We ran rev-vdW-DF2 on ordered WS₁.₅Te₀.₅ (Pmn2₁, orthorhombic) and found that its ρ_calc is 8.148 g cm⁻³, its average nearest-neighbour interatomic distance is 2.466 angstrom, its cell length a is 3.255 angstrom, its unit cell dimension b is 13.24 angstrom, its lattice parameter c is 5.594 angstrom and its W-site bond length averaged over the 6 nearest neighbours is 2.499 angstrom.

We ran DFT-PBEsol on Ga₅SbAs₆ (P3m1, trigonal) and found that its ρ_calc is 5.190 g cm⁻³, its average nearest-neighbour interatomic distance is 2.487 angstrom, its cell length a is 4.022 angstrom, its lattice parameter c is 21.01 angstrom and its Sb-site bond length averaged over the 4 nearest neighbours is 2.814 angstrom.

When TaWSeTe₃ (P3m1, trigonal) is calculated with PBE+D3(BJ), the ρ_calc is 9.602 g cm⁻³, the average nearest-neighbour interatomic distance is 2.698 angstrom, the cell length a is 3.504 angstrom, the lattice parameter c is 13.44 angstrom and the Ta-site bond length averaged over the 6 nearest neighbours is 2.770 angstrom.

When Ga₃AlCdMgSe₈ (R3m, rhombohedral) is calculated with DFT-PBEsol, the ρ_calc is 5.213 g cm⁻³, the average nearest-neighbour interatomic distance is 2.572 angstrom, the cell length a is 7.683 angstrom, the lattice parameter c is 18.78 angstrom and the Se-site bond length averaged over the 4 nearest neighbours is 2.587 angstrom.

When Zr10Ge7 (P-31m) is calculated with DFT-PBEsol, the ρ_calc is 7.306 g cm⁻³, the average nearest-neighbour interatomic distance is 2.723 angstrom, the cell length a is 8.121 angstrom, the lattice parameter c is 5.654 angstrom and the mean distance between the Ge site and its first-shell neighbors is 2.978 angstrom.

When Ga₂Pd₂TaSc (Pmc2₁, orthorhombic) is calculated with DFT (r2SCAN), the ρ_calc is 9.742 g cm⁻³, the average nearest-neighbour interatomic distance is 2.596 angstrom, the cell length a is 4.097 angstrom, the unit cell dimension b is 7.670 angstrom, the lattice parameter c is 6.272 angstrom and the mean distance between the Pd site and its first-shell neighbors is 2.766 angstrom.

We ran DFT (r2SCAN) on InY₃N₄ (C2/m, monoclinic) (C2/m site ordering, fraction of unlike pairs = 46%) and found that its ρ_calc is 6.383 g cm⁻³, its average nearest-neighbour interatomic distance is 2.397 angstrom, its cell length a is 11.89 angstrom, its unit cell dimension b is 6.831 angstrom, its lattice parameter c is 5.945 angstrom and its β angle of the conventional unit cell is 109.5 deg.

We ran DFT-PBEsol on PbHgSSe (P4/mmm) and found that its ρ_calc is 8.863 g cm⁻³, its average nearest-neighbour interatomic distance is 2.873 angstrom, its cell length a is 4.062 angstrom, its lattice parameter c is 5.890 angstrom and its Hg-site bond length averaged over the 6 nearest neighbours is 2.897 angstrom.

We ran DFT-PBEsol on BiCuPCl (Pmn2₁, orthorhombic) and found that its ρ_calc is 6.376 g cm⁻³, its average nearest-neighbour interatomic distance is 2.356 angstrom, its cell length a is 3.961 angstrom, its unit cell dimension b is 9.688 angstrom, its lattice parameter c is 4.600 angstrom and its Cu-site bond length averaged over the 4 nearest neighbours is 2.318 angstrom.

When Co3PdB2 (Fmm2) (spins alternating (100) planes) is calculated with DFT-PBEsol, the ρ_calc is 9.205 g cm⁻³ and the average nearest-neighbour interatomic distance is 2.135 angstrom.

We ran DFT-PBEsol on CrRb₂F₆ (Fm-3m, cubic) (+2% (001) biaxial strain) and found that its ρ_calc is 3.620 g cm⁻³, its average nearest-neighbour interatomic distance is 2.092 angstrom, its minimum first-shell distance around Rb is 3.010 angstrom, its d_max from Rb to its first coordination shell is 3.064 angstrom and its out-of-plane strain ε⊥ for the (001) orientation is -2.168 %.

We ran DFT (r2SCAN) on Zn₂NaBO₃F₂ (C2, monoclinic) (at a pressure of 5 GPa) and found that its ρ_calc is 4.379 g cm⁻³, its average nearest-neighbour interatomic distance is 1.718 angstrom and its minimum distance from Zn to any other atom is 1.923 angstrom.